First-principles data

Compound, Space group, Case, Functional, Remark, Configurational energy (P3̄m1 ordering taken as zero) [meV per atom]
FeMn, No. 187, "P6̄m2-ordered, unlike-pair fraction 56%", MACE-MPA-0 (machine-learned potential), -, 79.57
ordered RuSi₀.₅Ge₀.₅, No. 225, -, PET-OMAD-S (machine-learned potential), -, 11.13
ZrTaCSn, No. 156, "P3m1-ordered, unlike-pair fraction 33%", r2SCAN, doubtful, 4.394
LiScTe2, Pnnm, -, PBEsol, -, 34.91
TaZr₃C₂, No. 6, -, HSE06, doubtful: it includes the strain energy of another functional's geometry, -0.373
ordered Al₀.₅Ga₀.₅N, No. 156, -, revTPSS, doubtful: it includes the strain energy of another functional's geometry, 2.240
AlFeCu₂O₄, No. 162, -, r2SCAN, "doubtful: the cells may be in different spin or electronic states, so their differences needn't come from the stated change", -52.44
Zn₂LaSrSi₂, No. 15, -, N12, doubtful: it includes the strain energy of another functional's geometry, 23.83
ZrSi₃S₈, No. 12, -, HISS, doubtful: it includes the strain energy of another functional's geometry, -0.232